Calculated properties

With r2SCAN meta-GGA, we obtain for a Ga atom (bonded to 4 O; 3.60 Å from the defect) at an O vacancy (charge 0; the missing O was bonded to 1 In and 2 Ga; nearest metals Ga at 1.5 Å, Ga at 1.7 Å, In at 2.2 Å, Ga at 3.5 Å and Ga at 3.6 Å) in a-In-Ga-O (cation ratio In:Ga = 1:5) (remark: not checked against measurements; a learned potential made the glass; with the core hole its sign may differ) a Ga 1s binding energy shift without final-state effects, relative to the Ga average in the defect-free film of -0.24 eV and a defect-induced initial-state shift in the Ga 1s binding energy of the same atom of 0.01 eV. With r2SCAN meta-GGA, we obtain for a Ga atom (bonded to 5 O; 3.04 Å from the defect) at interstitial H (charge -1; as a hydroxyl; nearest metals Ga at 2.4 Å, Zn at 2.7 Å, Ga at 2.8 Å, Ga at 3.0 Å and Ga at 3.0 Å) in a-Ga-Zn-O (cation ratio Ga:Zn = 2:1) (remark: not checked against measurements; a learned potential made the glass; metals trap two of the electrons; without the cell's charged background, about 0.2 eV higher per unit of positive charge; with the core hole its sign may differ) a Ga 1s binding energy shift without final-state effects, relative to the Ga average in the defect-free film of -0.03 eV and a defect-induced initial-state shift in the Ga 1s binding energy of the same atom of -0.01 eV. Calculations on a Ga atom (bonded to 5 O; to 4 O without the defect; 3.43 Å from the defect) at interstitial H (charge -1; as a hydroxyl; nearest metals Ga at 2.5 Å, Ga at 2.6 Å, Ga at 3.1 Å, Ga at 3.1 Å and Ga at 3.2 Å) in amorphous Ga2O3 with r2SCAN meta-GGA (remark: not checked against measurements; a learned potential made the glass; metals trap two of the electrons; includes a lasting rearrangement of the glass; without the cell's charged background, about 0.2 eV higher per unit of positive charge; with the core hole its sign may differ) yield a Ga 1s binding energy shift without final-state effects, relative to the Ga average in the defect-free film of 0.10 eV and a defect-induced initial-state shift in the Ga 1s binding energy of the same atom of 0.03 eV. With r2SCAN meta-GGA, we obtain for a Ga atom (bonded to 4 O; 3.49 Å from the defect) at an O vacancy holding one H (charge +1; as H on metal; the missing O was bonded to 1 In, 1 Ga and 1 Zn; nearest metals Ga at 1.9 Å, In at 2.1 Å, Zn at 2.2 Å, Ga at 3.5 Å and Zn at 3.6 Å) in a-InGaZnO (In:Ga:Zn = 1:4:1) (remark: not checked against measurements; a learned potential made the glass; without the cell's charged background, about 0.2 eV higher per unit of positive charge; with the core hole its sign may differ) a Ga 1s binding energy shift without final-state effects, relative to the Ga average in the defect-free film of -0.06 eV and a defect-induced initial-state shift in the Ga 1s binding energy of the same atom of 0.10 eV.